Calculated properties

Compound & Space group & System & Method & Remark & Result & measured \\
\hline
AuSb2 & Pa-3 & Zn substituting for Au, 25% Zn & r²SCAN & - & lattice parameter a 6.720 Å; average bond length at the dopant site (6 nearest neighbors) 2.788 Å; relative change in mean atomic volume -0.620 % & - \\
delta′-Ti2N & I41/amd & neutral Ti interstitial, 30-atom cell, Ti-rich & PBEsol & - & defect formation enthalpy ΔHf 4.0 eV & - \\
MgZn3O4 & P3m1 & (11-20) surface, 6.4 Å film & LDA & - & E_vac − E_VBM 6.1 eV & - \\
Zn₄ZrP₂As₂ & P4/mmm & v_As⁰ center (4-fold site), relative to the pure elements, supercell of 36 atoms & PBEsol & - & defect formation enthalpy ΔHf 2.9 eV & - \\
Sr₂TiSnO₆ & P4/mmm & - & PBE & doubtful: it includes the strain energy of another functional's geometry & heat of formation -2.7 eV atom⁻¹ & - \\
rock-salt ZnO & Fm-3m & (001) surface, 4.3 Å film & PBEsol & - & E_vac − E_VBM 5.3 eV & ZnO (P63mc): ionisation energy = 7.4 eV \\
L12 MnPt3 & Pm-3m & neutral H interstitial, 32-atom cell & PBE & doubtful & largest on-site spin moment 3.776 μ_B & - \\
Ni₂GeSi (010) & Pmc2₁ & 5.6 Å thick film & LDA & - & N(E) within ~0.2 eV of EF 0.601 states/eV per atom & - \\